Simulation summary

According to PET-MAD-S 1.6 (machine-learned potential), a neutral vacancy on the Pd sublattice in Ba2Pd6BAs [C2/m] (30-atom cell, from the pure elements) has an E_form of 0.93 eV.
According to PET-OMat-S (machine-learned potential), a neutral vacancy on the Se sublattice in CuAlSeTe [I2_12_12_1] (32-atom cell, from the pure elements) has an E_form of 2.86 eV.
According to r²SCAN, a neutral interstitial C atom in MnAu5Cu [P4/mmm] (28-atom cell, from the pure elements) has an E_form of 3.55 eV.
According to LDA, a neutral S-on-Se antisite (site 3 of 3) in Ga8Se3S5 [P3m1] (48-atom cell, from the pure elements) (remark: doubtful: it includes the strain energy of another functional's geometry) has an E_form of -0.39 eV.
At the SevenNet-0+D3(BJ) (machine-learned potential) level, a neutral Sr-on-Si antisite in cubic perovskite strontium metasilicate (40-atom cell, from the pure elements) shows an E_form of 6.91 eV.
At the SCAN level, a neutral vacancy on the O sublattice (site 4 of 4) in Sn3GeO8 [Pmmm] (24-atom cell, from the pure elements) (remark: doubtful: it includes the strain energy of another functional's geometry) shows an E_form of 4.72 eV.
According to HSE06, a neutral Y vacancy (next to 1 As, 2 P and 3 Se) in Y4AsPSe2 [P2/m] (32-atom cell, from the pure elements) (remark: doubtful: it includes the strain energy of another functional's geometry) has an E_form of 2.83 eV.
According to r²SCAN, a neutral native Te interstitial in Mo3S3Se2Te [P3m1] (36-atom cell, from the pure elements) (remark: doubtful: it includes the strain energy of another functional's geometry) has an E_form of 3.26 eV.
According to vdW-DF-cx, a neutral interstitial Li atom in Sr2IrPdO6 [P-1] (30-atom cell, from the pure elements) (remark: doubtful: it includes the strain energy of another functional's geometry) has an E_form of -2.72 eV.
According to LDA, a neutral La-on-Nb antisite in LaNb2Al4 [I4/mmm] (28-atom cell, from the pure elements) (remark: doubtful: it includes the strain energy of another functional's geometry) has an E_form of 0.47 eV.
At the PET-MAD-S 1.6 (machine-learned potential) level, a neutral vacancy on the Te sublattice in Pb3Se2Te [P2/m] (24-atom cell, from the pure elements) shows an E_form of 2.21 eV.
At the PBEsol+D3(BJ) level, a neutral interstitial B atom in Au3Cu13 [Amm2] (32-atom cell, Au-rich) (remark: doubtful: it includes the strain energy of another functional's geometry) shows an E_form of 1.20 eV.
According to r²SCAN, a neutral Zn vacancy in Mg2CdZn2O5 [C2] (30-atom cell, from the pure elements) has an E_form of 6.66 eV.
At the HSE06 level, a neutral Mn vacancy in Hf3MnN [Cmcm] (30-atom cell, from the pure elements) (remark: doubtful: it includes the strain energy of another functional's geometry) shows an E_form of -0.59 eV.
According to r²SCAN, a neutral H interstitial in Mn5BGe3 [P63/mcm] (36-atom cell, from the pure elements) has an E_form of 0.98 eV.
At the PET-OMat-S (machine-learned potential) level, a neutral Ta-on-Nb antisite (site 2 of 4) in HfTaNb6 [Amm2] (32-atom cell, from the pure elements) shows an E_form of 0.02 eV.
At the r²SCAN level, a neutral vacancy on the Sr sublattice in SrAl2Te4 [I422] (28-atom cell, from the pure elements) shows an E_form of 5.93 eV.
At the r²SCAN+SOC level, a neutral vacancy on the Pd sublattice in La2Pd6Zn [P-3m1] (27-atom cell, from the pure elements) (remark: doubtful: it includes the strain energy of another functional's geometry) shows an E_form of 1.48 eV.
At the WC level, a neutral Mg vacancy in Mg2PtPd [Cmmm] (32-atom cell, from the pure elements) (remark: doubtful: it includes the strain energy of another functional's geometry) shows an E_form of 2.75 eV.
According to r²SCAN+rVV10, a neutral Si-on-Hf antisite in HfCoSi [Pnma] (24-atom cell, from the pure elements) (remark: doubtful: it includes the strain energy of another functional's geometry) has an E_form of 3.43 eV.
At the OFR2 level, a neutral Y-on-In antisite in InYAl2N4 [P3m1] (under +3% of biaxial strain in the (0001) plane (on the ordered crystal's own axes), 32-atom cell, from the pure elements) (remark: doubtful: it includes the strain energy of another functional's geometry) shows an E_form of -2.86 eV.
According to SG4, a neutral Zr-on-Nb antisite in Zr2Nb [P4/nmm] (24-atom cell, Nb-rich) (remark: doubtful: it includes the strain energy of another functional's geometry) has an E_form of 0.06 eV.
At the PBEsol level, a neutral Zn-on-Cd antisite (site 1 of 2) in MgCd2Zn3Se6 [Cm] (36-atom cell, from the pure elements) shows an E_form of -0.21 eV.
According to r²SCAN, a neutral vacancy on the Te sublattice (site 1 of 3) in Sc5SbTe5 [P-1] (33-atom cell, from the pure elements) has an E_form of 3.81 eV.